Calculated properties

Zr2Fe (I4/mcm), (101) surface, 4.2 Å film; BLYP; WF: 2.65 eV
alpha-MoB2 (P6/mmm), (11-20) surface, 4.5 Å film; rev-vdW-DF2; WF: 5.40 eV
ZrTaS4 (zirconium tantalum sulfide) (P2/m, #10), 2D sheet, 1L; DFT (PBE); WF: 5.25 eV
In2BPSb2 (P3m1, #156), (11-20) face, film 6.3 angstroms in thickness; DFT (PBE); WF: 4.13 eV